Task: estimate the PET-OMAD-S+D3(BJ) (machine-learned potential) result for SeO2 (Pmc21) (+3% strain along the [010] axis, no transverse cell relaxation) (remark: without LO-TO splitting).
Answer: maximum zone-center phonon frequency (no LO-TO splitting) 889 cm⁻¹